tetragonal BaCuAg2In (I4mm, tetragonal) was studied in SCAN+rVV10 (remark: doubtful: it includes the strain energy of another functional's geometry), where its ΔH_f equals -0.17 eV per atom. The (311) surface of cubic Li2O (Fm-3m, cubic) (5.5 Å thick film) was studied in MACE-MPA-0 (machine-learned potential), where its surface energy per unit area equals 1.29 J m⁻². orthorhombic MgIn2Y3Zn3 (Amm2, orthorhombic) was studied in PET-OMAD-S (machine-learned potential), where its bulk elastic modulus equals 63 GPa. Within r²SCAN-L, a neutral In vacancy (site 3 of 4) in In4Ga2AlAs7 (R3m) (56-atom cell, from the pure elements) (remark: doubtful: it includes the strain energy of another functional's geometry) is found to have an energy of formation of 2.89 eV. Within HSE06, substitutional sulfur on the chlorine site (SCl) (2-fold site) in monoclinic Cd3AsCl2Br (Pm, monoclinic) (sublattice concentration 1/8) (remark: doubtful) is found to have a total spin magnetic moment of the cell of 0.000 Bohr magnetons and a largest atomic spin magnetic moment of 0.000 Bohr magnetons. Substitutional zinc on the silicon site (ZnSi) in trigonal Mg3Y3PtSi2 (P31m, trigonal) (sublattice concentration 1/12) was studied in LDA, where its average DOS within approximately ±0.4 eV of the Fermi level equals 0.451 states/eV per atom. monoclinic Li3AgCu2P2S8 (C2, monoclinic) was studied in HSE06, where its theoretical E_gap equals 3.11 eV. Within rMS-RPBEl, Cr6RuPd (Pm-3) is found to have an average DOS within approximately ±0.4 eV of the Fermi level of 1.253 states/eV per atom. Within HSE06+D3(BJ), NbSe2IBr (P-1) (remark: doubtful) is found to have a directionally averaged hole effective mass (harmonic mean) of 1.337 m₀. Within HISS, the (100) surface of orthorhombic BaZnO2 (Pna21, orthorhombic) (6.3 Å thick film) is found to have a theoretical E_gap of 3.71 eV. cubic ordered PuAs0.25P0.75 (Pm-3m, cubic) was studied in SevenNet-0 (machine-learned potential), where its maximum zone-centre vibrational frequency of the computational cell equals 184.4 cm⁻¹ and its PuAs–PuP mixing energy (Fm-3m endmembers as reference) equals 42.47 meV per atom. Within r2SCAN, a two-dimensional crystal of monoclinic SnPt3S8 (P2/m, monoclinic) (3 layers thick) is found to have an electron affinity of 4.80 eV. The (110) surface of tetragonal Ta2WCu (P4/mmm, tetragonal) (11.5 Å thick film) was studied in r2SCAN, where its average nearest-neighbour interatomic distance equals 2.687 Å, its slab thickness d between the centres of the outermost atoms equals 9.088 Å and its shortest interatomic distance equals 2.668 Å. Within r2SCAN, Rb substituting for K in K2Na2ThO4 (C2/m) (1 in 6) is found to have a ΔE_sub of 0.15 eV. orthorhombic Ni2Pt2Al3Si5 (Fmm2, orthorhombic) was studied in OFR2 (remark: doubtful: it includes the strain energy of another functional's geometry), where its NiPtAl4–NiPtSi4 mixing energy (P4/mmm endmembers as reference) equals -107.3 meV per atom. Substitutional arsenic on the silver site (AsAg) in trigonal AgAlS2 (P3m1, trigonal) (sublattice concentration 1/9) was studied in r²SCAN+rVV10 (remark: doubtful: it includes the strain energy of another functional's geometry), where its ΔE_sub equals 1.71 eV.